First-principles data

monoclinic CaLa<sub>2</sub>Ru in #11 was studied in r²SCAN, where its Bader partial charge averaged over Ca sites equals 0.16 e, its Bader partial charge averaged over La sites equals 0.70 e and its Bader partial charge averaged over Ru sites equals -1.56 e.
monoclinic Cs<sub>3</sub>K<sub>2</sub>NaI<sub>6</sub> in #12 was studied in r²SCAN+rVV10, where its Bader partial charge averaged over Cs sites equals 0.81 e, its Bader partial charge averaged over K sites equals 0.83 e, its Bader partial charge averaged over Na sites equals 0.88 e and its Bader partial charge averaged over I sites equals -0.83 e.
Within r²SCAN, hexagonal Ba<sub>2</sub>Ag<sub>6</sub>Ga<sub>3</sub> in #189 is found to have a Bader partial charge averaged over Ba sites of 1.26 e, a Bader partial charge averaged over Ag sites of -0.37 e and a Bader partial charge averaged over Ga sites of -0.11 e.
Within r²SCAN, Sr2Zn5Al3 in P-4m2 is found to have a Bader partial charge averaged over Sr sites of 1.34 e, a Bader partial charge averaged over Zn sites of -0.51 e and a Bader partial charge averaged over Al sites of -0.05 e.
OsO3F2 in P21/c was studied in r²SCAN+rVV10, where its Bader partial charge averaged over Os sites equals 3.01 e, its Bader partial charge averaged over O sites equals -0.59 e and its Bader partial charge averaged over F sites equals -0.63 e.
tetragonal Y<sub>2</sub>InSn in #123 was studied in r²SCAN, where its Bader partial charge averaged over Y sites equals 1.34 e, its Bader partial charge averaged over In sites equals -1.15 e and its Bader partial charge averaged over Sn sites equals -1.53 e.
Within r²SCAN, LaZn2Ga in P63/mmc is found to have a Bader partial charge averaged over La sites of 1.40 e, a Bader partial charge averaged over Zn sites of -0.41 e and a Bader partial charge averaged over Ga sites of -0.58 e.
rhombohedral Ni<sub>3</sub>PaO<sub>6</sub> in #146 was studied in r²SCAN+U, where its Bader partial charge averaged over Ni sites equals 1.37 e, its Bader partial charge averaged over Pa sites equals 2.94 e and its Bader partial charge averaged over O sites equals -1.18 e.
LiSrHg2F8 in P-1 was studied in r²SCAN, where its Bader partial charge averaged over Li sites equals 0.93 e, its Bader partial charge averaged over Sr sites equals 1.73 e, its Bader partial charge averaged over Hg sites equals 1.47 e and its Bader partial charge averaged over F sites equals -0.70 e.
rhombohedral PuI<sub>2</sub>F in #160 was studied in r²SCAN+rVV10, where its Bader partial charge averaged over Pu sites equals 1.98 e, its Bader partial charge averaged over I sites equals -0.58 e and its Bader partial charge averaged over F sites equals -0.82 e.
monoclinic Ni<sub>3</sub>Te<sub>2</sub> in #12 was studied in r²SCAN+rVV10, where its Bader partial charge averaged over Ni sites equals 0.00 e and its Bader partial charge averaged over Te sites equals -0.01 e.
Within r²SCAN+U, tetragonal Ce<sub>2</sub>PuO<sub>4</sub>Te in #123 is found to have a Bader partial charge averaged over Ce sites of 2.04 e, a Bader partial charge averaged over Pu sites of 2.42 e, a Bader partial charge averaged over O sites of -1.31 e and a Bader partial charge averaged over Te sites of -1.27 e.
Within r²SCAN+rVV10, C14H12F2N6O2S in P-1 is found to have a Bader partial charge averaged over C sites of 0.44 e, a Bader partial charge averaged over H sites of 0.14 e, a Bader partial charge averaged over O sites of -1.37 e, a Bader partial charge averaged over N sites of -1.15 e, a Bader partial charge averaged over S sites of 3.26 e and a Bader partial charge averaged over F sites of -0.69 e.
monoclinic HfTi<sub>3</sub>Nb<sub>2</sub> in #12 was studied in r²SCAN, where its Bader partial charge averaged over Hf sites equals 0.35 e, its Bader partial charge averaged over Ti sites equals 0.59 e and its Bader partial charge averaged over Nb sites equals -1.06 e.
Within r²SCAN, monoclinic YCoZn<sub>11</sub> in #12 is found to have a Bader partial charge averaged over Y sites of 1.64 e, a Bader partial charge averaged over Co sites of -0.31 e and a Bader partial charge averaged over Zn sites of -0.12 e.
Within r²SCAN+rVV10, Ba4TiP4 in P-43n is found to have a Bader partial charge averaged over Ba sites of 1.34 e, a Bader partial charge averaged over Ti sites of 1.49 e and a Bader partial charge averaged over P sites of -1.72 e.